When the (110) face of MgPtIn (F-43m) (11.1 Å film) is calculated with HSE06, the computed energy gap is 0.00 eV.
We ran PBEsol+D3(BJ) on the (001) face of Mg4In4Sn (I4/mmm) (8.8 Å film) and found that its computed energy gap is 0.00 eV.